Calculated properties

r²SCAN run on monoclinic gallium sesquioxide, Sn_Ga-Mg_Ga pair, charge state 0, at the Ga site coordinated by 6 O at 1.94–2.07 Å (remark: such values missed their lab check, which had only other elements) finished: defect-induced change in the 2p binding energy of one gallium atom 2.8 Å from the center of the defect (initial-state model, relative to the perfect crystal) = 0.02 eV, defect-induced change in the 2p binding energy of one gallium atom 4.0 Å from the center of the defect (initial-state model, relative to the perfect crystal) = -0.17 eV, defect-induced change in the 2p binding energy of one gallium atom 4.5 Å from the center of the defect (initial-state model, relative to the perfect crystal) = -0.26 eV, defect-induced change in the 2p binding energy of one gallium atom 4.7 Å from the center of the defect (initial-state model, relative to the perfect crystal) = 0.20 eV
r²SCAN run on wurtzite gallium mononitride (P6_3mc), F_i-In_Ga pair, charge state -1 (remark: such values missed their lab check, which had only other elements) finished: initial-state Ga 2p BE shift vs. the perfect crystal (avg. of 2 atoms, 2.3 Å from defect center) = -0.59 eV, initial-state Ga 2p BE shift vs. the perfect crystal (avg. of 2 atoms, 2.6 Å from defect center) = -0.38 eV, defect-induced change in the 2p binding energy of one gallium atom 3.2 Å from the center of the defect (initial-state model, relative to the perfect crystal) = -0.54 eV, defect-induced change in the 2p binding energy of one gallium atom 3.9 Å from the center of the defect (initial-state model, relative to the perfect crystal) = -0.29 eV